First-principles data

r2SCAN gives Nb3ZnC (Cmcm) a mean atomic volume of 14.8 Å3/atom. r2SCAN gives a (001)-oriented Ca2Sc2Pb2O surface (I4/mmm) a work function Φ of 2.95 eV. Meep, on r2SCAN+rVV10 gives Sb16Te3 (R-3m) a WGP ER (λ = 248 nm) of 15.3 dB and a WGP transmission T (λ = 248 nm) of 41 %. r2SCAN gives Sr3(BO3)As (P6_3/mmc) a lattice contribution to the thermal conductivity at 300 K, maximized over direction (Boltzmann equation, r2SCAN functional) of 2.96 W/mK. r2SCAN+rVV10 gives Ba3Si2As4 (C2/c) a bulk modulus B0 of 43 GPa. r2SCAN predicts that Hf8C3N2 (R-3m) has a formation enthalpy of -1.17 eV atom⁻¹. r2SCAN predicts that Mo3Te4 (R-3) has a volumetric mass density of 7.17 g/cm^3, an E_compound − E_competing phases of -42 meV/atom, an E_coh per atom of 4.01 eV atom⁻¹ and a D(EF) of 0.32 per eV per atom. Boltzmann equation in r2SCAN+rVV10 predicts that ordered In0.5Ga0.5As0.5P0.5 (R3m) has a relative coherence contribution to the lattice thermal conductivity at 300 K (BTE, r2SCAN) of 0.32 %, a lattice thermal conductivity anisotropy ratio κ_max/κ_min at 300 K (BTE, r2SCAN) of 1.11, a 300 K lattice thermal conductivity (LTC) in the lowest-κ direction from r2SCAN Boltzmann transport calculations of 20.34 W/mK, a r2SCAN Boltzmann-equation mean phonon linewidth relative to frequency at 300 K of 1.01 % and an average κ_lat (r2SCAN+vdW, 300 K) of 21.8 W/mK. r2SCANh gives MgMnTe2 (P-4m2) a mean atomic volume of 32.8 Å3/atom. r2SCAN predicts that SrMgBi2 (I4/mmm) has a modulus of rigidity of 24 GPa and a tensile modulus of 59 GPa. r2SCAN gives cubic NiP2 (Pa-3) a bulk modulus B0 of 157 GPa. r2SCAN predicts that Ca3Si9B36C (R3m) has a mean atomic volume of 10.0 Å3/atom. r2SCAN+rVV10 predicts that a (110)-oriented ordered CdSe0.75S0.25 surface (Pmn2_1) has a surface energy σ of 0.45 J/m². r2SCAN gives Sr3CuZn2 (Pnma) a bulk modulus B0 of 26 GPa. r2SCAN+rVV10 gives HgSnAs2 (I-42d) a mean atomic volume of 28.1 Å3/atom. HSE06+D3 predicts that K2Na3SiP3 (Pnma) has a net magnetic moment μ of 0.00 Bohr magnetons per atom.